Simulation summary

orthorhombic Al2GaAs3 (C222) | r2SCAN (remark: doubtful) | electron effective mass m* 0.19 m_e
CsBe4P2As (P4/mmm) | LAK | electron effective mass m* 0.38 m_e
Pb2CdSn2S5 (R-3m) | r²SCAN+rVV10 | electron effective mass m* 0.29 m_e
RbScCdF6 (P312) | r²SCAN+SOC | electron effective mass m* 0.69 m_e
orthorhombic Zn2PbTe3 (Imm2) | LDA | electron effective mass m* 0.43 m_e
hexagonal VRbI3 (P63/mmc) | PBEsol (remark: not the ground state; doubtful) | electron effective mass m* 0.74 m_e
monoclinic Al2GaN2P (P21) | AM05 (remark: doubtful) | electron effective mass m* 0.46 m_e
rhombohedral InSc3Cd2O8 (R-3m) | v2-sregTM | electron effective mass m* 0.32 m_e
orthorhombic Al3BP3As (Pmm2) | MGGAC (remark: doubtful) | electron effective mass m* 0.33 m_e
CaPbWO6 (P312) | r²SCAN+rVV10 | electron effective mass m* 0.52 m_e
cubic K2ZnMgF6 (Fm-3m) | HSE06 | electron effective mass m* 0.52 m_e
monoclinic Al3P2As (Cm) | PBEsol (remark: doubtful) | electron effective mass m* 0.32 m_e
CsBaF3 (R3c) | r2SCAN | electron effective mass m* 0.49 m_e
monoclinic MgSr2I6 (C2/m) | rVV10 | electron effective mass m* 0.33 m_e
tetragonal SnGa2CdAs4 (I-42m) | r2SCAN (remark: doubtful: the gap is so narrow that the bands may be inverted) | electron effective mass m* 0.02 m_e
NaSrZnBi (F-43m) | HSE06 | electron effective mass m* 0.19 m_e